Compound, Case, Theory, Remark, Result
amorphous Al2O3 with 7.2 OH/nm², "reaction O-H* + MoF6 → O-MoF5* + HF at a full inhibitor layer of ethanol (bound by EtOH + OH* → C2H5O* + H2O; 5.4 per nm²), supercell area of 1.11 nm²", r2SCAN+rVV10, not checked against measurements; one patch of a glass that a learned potential made; the slab has a lower form, net reaction energy with reactants and products at infinite separation -0.52 eV
the reaction CHNH2* → NH2* + CH* on Mo/Si-terminated tetragonal MoSi2(110), -, rev-vdW-DF2, not checked against measurements, "energy change of the surface reaction, each species adsorbed on its own -1.42 eV"
CH3CH2CH2CH2* → CH3CH2CH2CH* + H* on the Ni/Si-terminated NiSi(010) surface (lattice parameters b < a < c), -, r2SCAN+rVV10//rev-vdW-DF2, not checked against measurements, "energy change of the surface reaction, each species adsorbed on its own -0.12 eV"
decomposition of surface-bound CH3CH2CH3 to surface-bound CH3CH2CH2 and hydrogen adatom on Rh(211), -, RPBE//rev-vdW-DF2, not checked against measurements, "energy change of the surface reaction, each species adsorbed on its own -0.05 eV"
β-Si3N4(0001) with 6.0 × 10¹⁴ cm⁻² OH and 6.0 × 10¹⁴ cm⁻² NH, "reaction Mo(cht)(CO)3 → Mo(cht)(CO)2* + CO (Mo(cht)(CO)3 = tricarbonyl(cycloheptatriene)molybdenum), supercell area of 1.50 nm²", ωB97M-V//r2SCAN+rVV10, not checked against measurements; the slab has a lower form, "ΔE, separated reactants → adsorbed products 0.06 eV; net reaction energy with reactants and products at infinite separation 0.26 eV; reaction energy for desorption of the gaseous product 0.20 eV"
decomposition of adsorbed SiF to F and Si adatoms over cobalt/silicon-terminated CoSi(100), -, RPBE//rev-vdW-DF2, not checked against measurements, "energy change of the surface reaction, each species adsorbed on its own 0.08 eV"
Mo(110) with a terrace Cl coverage of 5.4 nm⁻², "etch step *MoCl4 + *Cl → MoCl5(g) (the Mo is an adatom, and takes Cl from the terrace), cell area 1.12 nm²", r2SCAN+rVV10, not checked against measurements, E_rxn to the adsorbed product state 0.27 eV; reaction energy to the adsorbed product in its lowest form found -0.16 eV
pristine amorphous HfO2, "reaction BuSH → SBu* + H* (by S-H scission; BuSH = butanethiol), supercell area of 1.19 nm²", HSE06-D3(BJ)//r2SCAN+rVV10, not checked against measurements; one patch of a glass that a learned potential made, "reaction energy from the separated reactants to the adsorbed products, with the surface annealed -2.47 eV"
surface reaction Al(CH3)3I* + TaI4* ⟶ Al(CH3)2I* + Ta(CH3)I4* on the Al-terminated Al3Ta(110) slab, -, r2SCAN+rVV10//rev-vdW-DF2, this method puts whole depositions too far uphill, "energy change of the surface reaction, each species adsorbed on its own 0.12 eV"
reaction Si3H8* + Br* → SiH3SiH2SiH2* + HBr* on Si-terminated TaSi2(10-12), -, rev-vdW-DF2, not checked against measurements, "energy change of the surface reaction, each species adsorbed on its own 0.55 eV"
amorphous SiO2 with 4.1 OH/nm², "reaction [C4H9O3P]H* + HfCp(NMe2)3 → [C4H9O3P]Hf(C5H5)(NMe2)2* + HNMe2 (HfCp(NMe2)3 = (cyclopentadienyl)tris(dimethylamido)hafnium) at a full inhibitor layer of butylphosphonic acid (bound by BuPO3H2 + OH* → PC4H10O3* + H2O; 3.4 per nm²), supercell area of 1.45 nm²", ωB97M-V//r2SCAN+rVV10, not checked against measurements; one patch of a glass that a learned potential made; the slab has a lower form, "ΔE, separated reactants → adsorbed products -2.37 eV; net reaction energy with reactants and products at infinite separation -1.70 eV"
"otherwise clean Si(001)-2×1, strained by +3.0% in its plane", "reaction GeH3* → GeH2* + H* (decomposition of an adsorbed fragment; the group's H moves to a surface Si atom that is two bonds from its site, and its Ge atom bonds to a surface Si atom that is bonded to its site) at the two atoms of one dimer (Si-GeH3 and Si-H), 2.51 nm² cell", rev-vdW-DF2//r2SCAN+rVV10, not checked against measurements; a bare dimer is flat rather than buckled in some state; on this stretched face a flat dimer may be lower, "E_rxn to the product, at the best site located -0.85 eV"
"SiH4* -> SiH3* + H* on δ-Ni2Si(100) with Ni termination, in the b < a < c setting", -, rev-vdW-DF2, not checked against measurements, "energy change of the surface reaction, each species adsorbed on its own -0.44 eV"
Ti(CH3C(CH2)CH3)I3* dissociation to TiI3* and CH3C(CH2)CH3* on Al-terminated Al3Ti(110), -, RPBE//rev-vdW-DF2, this method puts whole depositions too far uphill, "energy change of the surface reaction, each species adsorbed on its own -0.62 eV"
"Ru(0001), with a quarter layer of O in hcp hollows (2×2)", "etch step *Ru + *OH + HCl(g) → *Ru-Cl + H2O(g) (HCl turning OH into H2O; once the site has reacted with 1 HCl), 1.01 nm² cell", r2SCAN+rVV10, not checked against measurements, "reaction energy ΔE = E(separated products) − E(separated reactants) -1.36 eV; lowest reaction energy found among the sites, separated reactants to separated products -1.55 eV; ΔE_rxn (separated reactants → adsorbed products, before desorption) -1.78 eV"
the reaction Mo(Cp)* → Mo* + (Cp)* on Mo/N-terminated β-Mo2N(001), -, r2SCAN+rVV10//rev-vdW-DF2, this method puts whole depositions too far uphill, "energy change of the surface reaction, each species adsorbed on its own 1.05 eV"
reaction Al(CH3CH(CH2)CH3)(CH2CHCH2)* → Al(CH2CHCH2)* + CH3CH(CH2)CH3* on Al/Rh-terminated RhAl(110), -, r2SCAN+rVV10//rev-vdW-DF2, this method puts whole depositions too far uphill, "energy change of the surface reaction, each species adsorbed on its own 0.46 eV"
Ir(111) with a terrace F coverage of 1.0 nm⁻², "etch step *Ir + *F → IrF(g) (the Ir is an adatom, and takes F from the terrace), cell area 1.02 nm²", r2SCAN+rVV10, not checked against measurements; another form of the site takes a further ligand with no barrier, E_rxn to the adsorbed product state -0.21 eV; reaction energy to the adsorbed product in its lowest form found -1.46 eV
the reaction W(CH3)3(CH)* → W(CH3)3* + CH* on W(110), -, r2SCAN+rVV10//rev-vdW-DF2, this method puts whole depositions too far uphill, "energy change of the surface reaction, each species adsorbed on its own -0.32 eV"
"hydroxylated rutile SnO2(110), with 4.7 terminal OH and 4.7 bridging OH per nm²", "reaction O-H* + InEt3 → O-InEt2* + C2H6 (first ligand exchange), 1.29 nm² cell", rev-vdW-DF2//r2SCAN+rVV10, not checked against measurements; sensitive to the slab's thickness, "overall reaction energy at the best site found, separated reactants to separated products -2.07 eV"
non-crystalline silicon oxycarbide containing 9 atom % C but no H (simulation cell Si42C10O64), "reaction Si-C + HF → Si-F + H-C of one molecule with one Si-C bond, at one bond of length 2.05 Å chosen for a low saddle-point energy, nearest neighbours 2 O and 2 C for the attacked Si and 4 Si for the leaving C (at 100°, 101° and 113° relative to the bond)", PBE0-D3(BJ) on r2SCAN+rVV10 geometries, the same calculation in r2SCAN+rVV10 missed its lab check on reaction energies; the glass is a bond-switching model, product-state energy with the free molecule plus empty glass as the zero of energy (negative = more stable) -1.29 eV
"hydroxylated anatase TiO2(001), with 4.7 terminal OH per nm²", "etch step *Ti + *OH + HF(g) + NH3(g) → *Ti-F + H2O(g) + NH3(g) (HF turning OH into H2O, with NH3 as the proton's relay), 1.28 nm² cell", ωB97M-V//r2SCAN+rVV10, not checked against measurements; the product is barely a minimum, "ΔE_rxn (separated reactants → adsorbed products, before desorption) -1.55 eV; combined desorption energy of the two gas-phase products 1.13 eV"
the reaction CH* → C* + H* on Si-terminated NiSi2(111), -, RPBE//rev-vdW-DF2, not checked against measurements, "energy change of the surface reaction, each species adsorbed on its own 0.96 eV"
dissociation of adsorbed CH2NH2 into adsorbed CHNH2 and H on the Hf/N-terminated HfN(100) surface, -, optB88-vdW//rev-vdW-DF2, not checked against measurements; the program warned about an electronic state, "energy change of the surface reaction, each species adsorbed on its own 1.01 eV"
amorphous InGaZnO4 with 6.9 OH/nm², "reaction [C4H9S]* + HfCl4 → Cl* + [C4H9S]HfCl3 at a full inhibitor layer of butanethiol (bound by BuSH + OH* → C4H9S* + H2O; 5.2 per nm²), supercell area of 1.16 nm²", r2SCAN+rVV10, not checked against measurements; in the adsorbed product the ligand only bridges to the surface; one patch of a glass that a learned potential made; the slab has a lower form, "ΔE, separated reactants → adsorbed products -0.97 eV"
reaction Al(iPr-amd)Cl2* → Al(iPr-amd)Cl* + Cl* on Al-terminated θ-CuAl2(001), "iPr-amd: N,N'-diisopropylacetamidinate", optB88-vdW//rev-vdW-DF2, this method puts whole depositions too far uphill, "energy change of the surface reaction, each species adsorbed on its own -0.34 eV"
the reaction C2H4* → 2 CH2* on Si-terminated IrSi(011) (axes b < a < c), -, rev-vdW-DF2, not checked against measurements, "energy change of the surface reaction, each species adsorbed on its own 0.24 eV"
reaction Zn(Me-amd)* → Zn* + Me-amd* on Cu(111), "Me-amd: N,N'-dimethylacetamidinate", r2SCAN+rVV10//rev-vdW-DF2, this method puts whole depositions too far uphill, "energy change of the surface reaction, each species adsorbed on its own 0.05 eV"
BPSG dielectric containing three boron and two phosphorus atoms per 14 silicon atoms (represented by Si28B6P4O75), "reaction Si-O + NH3 → Si-NH2 + H-O of one molecule with one Si-O bond, scission of a representative 1.61 Å bond, with 4 O around the attacked silicon and 2 Si subtending 150° at the leaving oxygen", rev-vdW-DF2 on r2SCAN+rVV10 geometries, the same calculation in r2SCAN+rVV10 missed its lab check on reaction energies; the glass is a bond-switching model, product-state energy with the free molecule plus empty glass as the zero of energy (negative = more stable) 0.93 eV
otherwise clean Si0.5Ge0.5(001) in its 2×1 reconstruction, "reaction Cl* + H* → HCl(g) (recombinative desorption) at neighbouring atoms of two dimers in one row (Si-Cl and Si-H), surface supercell of 2.46 nm²", r2SCAN+rVV10, not checked against measurements; one random arrangement of the alloy, ΔE_rxn (separated products) 2.68 eV
CH2NH2* → CH2* + NH2* on Al/Ir-terminated IrAl(110), -, optB88-vdW//rev-vdW-DF2, not checked against measurements, "energy change of the surface reaction, each species adsorbed on its own 0.16 eV"
decomposition of an adsorbed EtCp ligand to adsorbed cyclo[C(CHCH3)CHCHCHCH] and adsorbed H on Ni(111), -, rev-vdW-DF2, not checked against measurements, "energy change of the surface reaction, each species adsorbed on its own -0.30 eV"